Calculated properties

According to r2SCAN-D4//ωB97X-D3(BJ), the gas-phase dissociative electron attachment e⁻ + ZnMe(dmp) → Zn(dmp)⁻ (rearranged) + CH3 (dmp: 3-dimethylaminopropyl) (remark: not checked against measurements) has a minimum energy thermochemically required for the reaction at 0 K of 2.52 eV.

According to DLPNO-CCSD(T)/CBS//B3LYP-D4 plus ωB97M-V/SMD solvation with no outer waters and a literature proton hydration energy, [ReO2(O2)(OH)(H2O)] = [ReO3(O2)]⁻ + H2O + H⁺ in water (ligand, in any protonation state: peroxide) (remark: the same calculation in ωB97M-V/SMD missed its lab check; the method's mean absolute error on like measurements is 4.4 log units) has a pKa value at 25 °C of -8.8.

At the r2SCAN on r2SCAN+rVV10 geometries level, Fe_Al at the 180° (10-10) domain wall in wurtzite AlN (zigzag inversion domain wall IDB*, defect charge 0, one defect in every 93 Å² of wall plane, wall held planar throughout its motion) (remark: not checked against measurements) shows an energy barrier for the DW to step through the point defect, easy direction of motion of 3.030 eV, a migration barrier for the domain-wall step through the defect, harder direction of 3.111 eV, an overall barrier to wall passage through the defect, lower-barrier direction of 3.168 eV, an overall activation energy for the domain wall to cross the defect, harder direction of 3.184 eV and an energy barrier for moving the defect-free domain wall over the same wall area of 3.110 eV.

At the PBEsol on rescaled r2SCAN geometries level, a freestanding (100) thin film (t = 0.66 nm) of TaP (I41md) (at 300 K, for charge transport in the [001] direction in a slab of 4 atomic planes) (remark: not checked against measurements) shows a ballistic conductance divided by width (Gb/W) of 1.96 G₀/nm, a ballistic electrical conductance divided by cross-section area of 0.229 ×10¹⁵ S/m², a ballistic conductance per area normalized to the bulk value of 9.50 and a ratio of electrical conductivity to that of the bulk for a common constant relaxation time of 7.03.

At the PBEsol level, polar orthorhombic (Pca21) HfO2 with Ti on 9.38% of the cation sites (stress-free, one quasi-random Hf29Ti3O64 cell, uniform polarization reversal through the tetragonal structure) (remark: the same calculation in r2SCAN+rVV10 missed its lab check; the tetragonal structure is distorted; real films switch at far lower fields) shows an intrinsic coercive field from the maximum slope of the switching path, forward of 11.6 MV/cm and an intrinsic coercive field from max. dE/dP along the path, backward switching of 17.8 MV/cm.

At the RPBE on r2SCAN geometries level, vacancy-assisted zinc migration in HfN (Fm-3m) (occupying the N lattice site, associated with a missing N atom) (remark: not checked against measurements; activation energies built on it missed their lab check) shows a migration energy for three-dimensional diffusion of 3.25 eV and a peak energy of the highest impurity–vacancy exchange step, measured from the most strongly bound impurity–vacancy pair of 3.25 eV.

According to r2SCAN, C at an interstitial site in the Σ9(114)[1-10] symmetric tilt grain boundary of bcc W (one C atom per 0.21 nm² of GB area, tension normal to the GB at 0 K, lateral lattice parameters fixed, 34-site bicrystal, minimum width 4.5 Å, GB spacing 13 Å, strain relative to the length of the clean bicrystal) (remark: not fully relaxed) has a largest void radius r_void to the nearest atomic center at ε = 18% of 3.0 Å and a largest lateral slip between neighbouring atoms (at 18% strain) of 1.1 Å.

At the HISS + transition-state theory with r2SCAN prefactors level, a-In-Ga-Zn-O (In:Ga:Zn = 3:2:1) containing an H_i defect (174-atom cell, configuration 7) (remark: a learned potential made the glass; the activation energy is too high, to judge by measurements) shows a log10 D (cm²/s) at 100 °C, q = +1 of -19.8, a log10 D (cm²/s) at 200 °C, q = +1 of -15.9, a log10 D (cm²/s) at 300 °C, q = +1 of -13.3 and a log10 D (cm²/s) at 400 °C, q = +1 of -11.5.

According to transition-state theory on rev-vdW-DF2//r2SCAN+rVV10, dicarbonyl(methylcyclopentadienyl)(nitrosyl)molybdenum adsorbed on a full inhibitor layer of acetic acid (bound by AcOH + NH2* → C2H3O2* + NH3; 4.3 per nm²), less one molecule per cell, on NH2/NH-terminated amorphous Si3N4 (4.3 NH2/nm², 4.3 NH/nm²) (1.16 nm² supercell) (remark: not checked against measurements; one patch of a glass that a learned potential made; the slab has a lower form; with estimated vibrations) has an Arrhenius activation energy for molecular desorption (250 °C) of 0.61 eV, a common logarithm of k_des in s⁻¹ for the molecularly adsorbed species leaving intact at 150 °C of 10.6, a common logarithm of k_des in s⁻¹ for the molecularly adsorbed species leaving intact at 250 °C of 12.0 and a common logarithm of k_des in s⁻¹ for the molecularly adsorbed species leaving intact at 350 °C of 13.0.

According to DD-PBE0 on HSE06 geometries, As on Al's site in wurtzite AlN (P63mc) (charge -3, spin 1/2, about C1 symmetry, nucleus: Al with 4 N at 1.86 to 1.90 Å, 4.8 Å from the atom with the most spin) (remark: this charge is never the stable one; the isotropic part lacks core polarization) has an isotropic ²⁷Al HFCC of 16.9 MHz and an axial part b of the aluminum-27 hyperfine interaction (A∥ = A_iso + 2b) of 1.44 MHz.

At the r2SCAN level, Ga migration by the interstitial mechanism in monoclinic ZrO2 (P21/c) (path: the lowest for long-range travel within one plane, charge +3) (remark: a rival form or path lies close; not checked against measurements) shows a migration barrier at a hydrostatic volumetric strain of -1.5% of 2.339 eV, a migration barrier at a hydrostatic volumetric strain of +1.5% of 2.227 eV, a migration energy at -2% biaxial strain in the (001) plane of 2.446 eV, a migration energy at +2% biaxial strain in the (001) plane of 2.071 eV, an activation energy for migration with uniaxial stress along [100] giving -1% strain of 2.236 eV and an activation energy for migration with uniaxial stress along [100] giving +1% strain of 2.337 eV.

At the r2SCAN level, an In atom (bonded to 6 O; 2.89 Å from the defect) at interstitial H (charge -1; as a hydroxyl; nearest metals Ga at 2.5 Å, In at 2.6 Å, In at 2.9 Å, Ga at 3.0 Å and In at 3.1 Å) in amorphous indium-gallium oxide (3:1 In:Ga) (remark: such values missed their lab check, which had only other elements; a learned potential made the glass; metals trap two of the electrons, and in HSE06 such forms are almost never as stable as charge +1; the sign means little, as η is near 1) shows a ¹¹⁵In C_Q of -152 MHz and a quadrupolar asymmetry of 0.92.

According to r2SCAN-D4/SMD//B3LYP-D4 with no outer waters, the aqueous equilibrium [Ni(H2O)6]²⁺ + C7H4O3²⁻ ⇌ [Ni(C7H4O3)(H2O)4] + 2 H2O (ligand, in any protonation state: salicylate) (remark: the same calculation in ωB97M-V/SMD missed its lab check; the method's mean absolute error on like measurements is 8.8 log units) has a log K for binding at 25 °C of 21.5.

According to scalar-relativistic Hartree-Fock, a pair of neutral V and In atoms in vacuum (spin treatment: unrestricted, state: lowest found) (remark: unlike r2SCAN's) has a N↑ − N↓ at 0.9 Å separation of 4, a N↑ − N↓ at 1 Å separation of 4, a N↑ − N↓ at 1.3 Å separation of 6, a N↑ − N↓ at 1.4 Å separation of 6, a N↑ − N↓ at 1.5 Å separation of 6 and a N↑ − N↓ at 1.6 Å separation of 6.

According to HSE06-D3//r2SCAN+rVV10, O3 adsorbed on aminated monoclinic HfO2(001), with 3.8 bridging NH2 and 3.8 bridging OH per nm² (coverage 0.95 per nm², reacted: split into O2H (with H from the surface, on Hf) and NOH2 (with NH2 from the surface, unbound), 1 O-O bond opened) (remark: not checked against measurements; the surface is metastable, as it has a lower form; other products may be lower) has an adsorption energy with surface reaction, referenced to the gas-phase molecule (exothermic negative) of -1.23 eV.

At the r2SCAN+rVV10 level, the reaction Ti-O + H2O → Ti-OH + H-O of one molecule with one Ti-O bond in SrTiO3 in non-crystalline form (average of 3 typical bonds) (remark: this method missed its lab check on reaction energies; a learned potential made the glass; the search is unsure in glasses with a metal; at some sites the attacked bond doesn't fully break) shows a product-state energy with the free molecule plus empty glass as the zero of energy (negative = more stable) of -0.26 eV.

According to r2SCAN+rVV10, Ce-doped m-Hf0.5Zr0.5O2 (P21/c), 6.25 cat% Ce (εxx = εyy = -1% referred to the polar phase's (001) plane, this phase's own lowest-energy orientation, one SQS realization, Hf15Zr15Ce2O64) has an effective coordination number of O of 3.4 and a mean bond length at O sites of 2.132 Å.

At the PBEsol level, C randomly substituted for Si in NiSi2 (Fm-3m) (defect-to-lattice-site ratio 5.8:100, corresponding to 9% of the silicon positions) (remark: many defects may have changed form on relaxing) shows a density of states at the Fermi level of 0.28 states/(eV atom).

At the r2SCAN+rVV10 level, polar orthorhombic (Pca21) ZrO2 with Y on 6.25% of the cation sites, Gd on 6.25% of the cation sites and compensating vacancies on 3.12% of the O sites (stress-free, one quasi-random Zr28Y2Gd2O62 cell, single domain, axis 1 the long one and 3 along the polarization as counted from fluorite) (remark: not checked against measurements; a more distorted form of the stress-free polar phase is lower) shows a C44 of 70 GPa, a C55 of 66 GPa and a C66 of 98 GPa.

According to r2SCAN ΔSCF on HSE06 geometries, a Si atom (bonded to 4 C at 1.83 to 2.01 Å; 0.8 Å into the 4H-SiC from the interface at the Si face (0001) of 4H-SiC) in a stack of SiO2/4H-SiC (polar faces, model 2) (remark: atoms' shifts narrowly missed their lab check; one small model of the interface; the frozen core made Si's shifts 12% too large in test molecules) has an EB − ⟨EB⟩ for Si 2p (average taken inside the 4H-SiC) of -0.01 eV.

According to a mean-field microkinetic model on rev-vdW-DF2 (worse than guessing on published processes), thermal AB-cycle ALD of TaSi2 (A = TaBr5, B = SiH3CH3) on Si-terminated TaSi2(10-12) (doses: 10 Pa for 2 s then 100 Pa for 10 s, with 5 s purges) (remark: this model missed its lab check; some by-products' volatility is assumed; saturation is unsure, as dense layers rebuild the surface; self-limited growth, with solid C favoured; the amount may depend on the film's assumed reach) has a net number of Si atoms deposited per unit area per cycle at 400 °C of 5.2 atoms/nm² and a net number of Ta atoms deposited per unit area per cycle at 400 °C of 2.6 atoms/nm².

According to r2SCAN, a free-standing 1.43 nm thick (0001) film of MoP (P-6m2) (9 atomic layers, both faces Mo-terminated, 300 K, current along [1-100]) (remark: not checked against measurements) has a ballistic conductance divided by width (Gb/W) of 9.53 G₀/nm, a ballistic electrical conductance divided by cross-section area of 0.516 ×10¹⁵ S/m², a ballistic conductance per area normalized to the bulk value of 0.869 and a ratio of electrical conductivity to that of the bulk for a common constant relaxation time of 0.535.

At the r2SCAN + a Boltzmann size-effect model level, Ni2In3 (P-3m1) ((10-10) single crystal, transport along [-12-10], fully diffuse surface scattering (p = 0)) (remark: not checked against measurements; its bulk resistivity comes from a calculation that missed its lab check) shows an electrical resistivity at T = 295 K for a square cross-section interconnect line with 5 nm width of 31.2 μΩ cm, an electrical resistivity at T = 295 K for a square cross-section interconnect line with 10 nm width of 18.8 μΩ cm and an electrical resistivity at T = 295 K for a square cross-section interconnect line with 20 nm width of 12.4 μΩ cm.

At the r2SCAN level, an O atom (bonded to 2 In and 1 Ga; 2.61 Å from the defect) at interstitial H (charge +1; as a hydroxyl; nearest metals Zn at 2.5 Å, In at 2.6 Å, Ga at 2.6 Å, In at 2.7 Å and In at 3.0 Å) in a-InGaZnO (In:Ga:Zn = 4:1:1) (remark: such values missed their lab check; a learned potential made the glass) shows a ¹⁷O C_Q of 4.77 MHz and a quadrupolar asymmetry of 0.36.